We ran r2SCAN meta-GGA on a Ge dangling bond (backed by three Ge) near the interface of HfO2 on Ge(001) (0.7 Å into the Ge from interface 2, the lower (001) face of Ge against HfO2, total charge 0, reaction: Ge• + H2 → Ge-H + H) (remark: one path at one site in one model; the released atom ends up bonded, not free; an end point may not be fully relaxed; the path dips below its end; not checked against measurements) and found that its energy difference between final and initial states, E_f − E_i is 0.31 eV. When a Ge dangling bond (backed by three Ge) near the interface of GeO2 on Ge(001) (1.5 Å into the Ge from interface 2, total charge 0, reaction: Ge• + HF → Ge-F + H) is calculated with HSE06 hybrid DFT (remark: one path at one site in one model; the released atom ends up bonded, not free; the reactants have a lower arrangement; not checked against measurements), the energy difference between final and initial states, E_f − E_i is 0.63 eV. We ran HISS on V_O near the a-HfO2/a-InGaZn4O7 interface (0.9 Å into the amorphous InGaZn4O7 from interface 2, total charge +2, reaction: H in the O vacancy + H on a nearby anion → the vacancy + H2) (remark: one path at one site in one model; the H2 is bound to the site; an end point may not be fully relaxed; the end is hardly a minimum; the path dips below its start; not checked against measurements) and found that its energy difference between final and initial states, E_f − E_i is 2.26 eV. When V_O near the a-HfO2/a-InGaZnO4 interface (1.5 Å into the amorphous HfO2 from interface 2, total charge +2, reaction: among the atoms of H in the O vacancy + H on a nearby anion, a step that breaks Hf-O, Hf-O, Hf-O and O-H and forms Hf-O, Hf-O and O-H) is calculated with r2SCAN meta-GGA (remark: one path at one site in one model; not checked against measurements), the energy difference between final and initial states, E_f − E_i is 0.04 eV. We ran LC-ωPBE on a N3≡Ga• dangling bond near the SiO2/Al0.25Ga0.75N polar-face interfaces (0.6 Å into the Al0.25Ga0.75N from interface 1, the metal face, (0001), of Al0.25Ga0.75N against SiO2, total charge 0, reaction: Ga• + HF → Ga-F + H) (remark: one path at one site in one model; the released atom ends up bonded, not free; an end point may not be fully relaxed; the start is hardly a minimum; the path dips below its end; not checked against measurements) and found that its energy difference between final and initial states, E_f − E_i is -1.15 eV. We ran RPBE on Al2O3/Ge(001) interface with a nearby oxygen vacancy (0.4 Å into the amorphous Al2O3 from interface 1, the upper (001) face of Ge against Al2O3, total charge 0, reaction: among the atoms of the O vacancy + H2, a step that breaks Ge-H, Ge-H and Al-O and forms Ge-H, Ge-H, Ge-O, O-Al, Al-O and Al-H) (remark: one path at one site in one model; not checked against measurements) and found that its energy difference between final and initial states, E_f − E_i is 0.15 eV. When non-defect Al-O bond near the interface of a-InGaZn4O7 covered by a-Al2O3 (1.3 Å into the amorphous Al2O3 from interface 2, total charge 0, reaction: Al-O + H2 → Al-H + H-O) is calculated with HSE06 hybrid DFT (remark: one path at one site in one model; not checked against measurements), the energy difference between final and initial states, E_f − E_i is 1.90 eV. When a Si dangling bond (backed by two Si and one O) near the interface of SiO2 on Si(001) (1.2 Å into the Si from interface 1, total charge 0, reaction: Si• + NH3 → Si-NH2 + H) is calculated with HISS (remark: one path at one site in one model; the released atom ends up bonded, not free; an end point may not be fully relaxed; the path dips below its end; not checked against measurements), the energy difference between final and initial states, E_f − E_i is -0.19 eV. When the •Si≡Si3 defect near the Si2N2O/Si(001) interface (1.0 Å into the Si from interface 2, total charge 0, reaction: Si• + HF → Si-F + H) is calculated with LC-ωPBE (remark: one path at one site in one model; the released atom ends up bonded, not free; an end point may not be fully relaxed; not checked against measurements), the energy difference between final and initial states, E_f − E_i is -0.58 eV. When •Si≡(Ge,O,Si) dangling bond near the interface of the HfO2/SiO2/Si0.75Ge0.25(001) stack with the Si0.75Ge0.25 strained to Si (0.6 Å into the Si0.75Ge0.25 from interface 1, the upper (001) face of Si0.75Ge0.25 against SiO2, total charge 0, reaction: among the atoms of Si-Cl + H2O, a step that breaks Si-Cl and O-H and forms Si-O, Hf-Cl and O-H) is calculated with r2SCAN meta-GGA (remark: one path at one site in one model; not checked against measurements), the energy difference between final and initial states, E_f − E_i is -2.02 eV. We ran r2SCAN meta-GGA on an N vacancy near the interface of Si3N4 on the polar faces of GaN (6.0 Å into the GaN from interface 2, the N face, (000-1), of GaN against Si3N4, total charge +1, reaction: the N vacancy + H2 → 2 H on its cations) (remark: one path at one site in one model; the H2 is bound to the site; not checked against measurements) and found that its energy difference between final and initial states, E_f − E_i is -1.86 eV. When the near-interface indium dangling bond (backed by two phosphorus atoms and one oxygen atom) in a stack of Al2O3 on indium-terminated InP(001) (0.5 Å into the InP from interface 1, the upper cation-terminated (001) face of InP against Al2O3, total charge +1, reaction: In-H + H on an anion → bare In + H2) is calculated with HSE06 hybrid DFT (remark: one path at one site in one model; an end point may not be fully relaxed; not checked against measurements), the energy difference between final and initial states, E_f − E_i is 0.27 eV. We ran LC-ωPBE on a C DB backed by three Si atoms near the interface of SiO2 with the polar faces of 4H-SiC, interface model 4 (0.8 Å into the 4H-SiC from interface 2, the C face, (000-1), of 4H-SiC against SiO2, total charge 0, reaction: C• + H2 → C-H + H) (remark: one path at one site in one model; the reactants have a lower arrangement; the products have a lower arrangement; the same calculation in HSE06 missed its lab check) and found that its energy difference between final and initial states, E_f − E_i is -0.40 eV. We ran HSE06 hybrid DFT on a Ga dangling bond (backed by three N) near the interface of SiO2 on the polar faces of GaN (0.7 Å into the GaN from interface 1, the Ga face, (0001), of GaN against SiO2, total charge 0, reaction: Ga-H + HF → Ga-F + H2) (remark: one path at one site in one model; the H2 is bound to the site; an end point may not be fully relaxed; the path dips below its end; not checked against measurements) and found that its energy difference between final and initial states, E_f − E_i is -0.57 eV. We ran r²SCAN+rVV10 on Si4O5N2/Si(001) interface with a nearby oxygen vacancy (0.3 Å into the amorphous Si4O5N2 from interface 1, total charge 0, reaction: Si-Si + H2O → Si-OH + H-Si) (remark: one path at one site in one model; an end point may not be fully relaxed; the path dips below its start; the path dips below its end; not checked against measurements) and found that its energy difference between final and initial states, E_f − E_i is -0.37 eV. We ran RPBE on a Si dangling bond (backed by three Si) near the interface of HfSiO4 on Si(001) (0.6 Å into the Si from interface 1, the upper (001) face of Si against HfSiO4, total charge 0, reaction: Si• + HF → Si-F + H) (remark: one path at one site in one model; the released atom ends up bonded, not free; not checked against measurements) and found that its energy difference between final and initial states, E_f − E_i is 0.85 eV.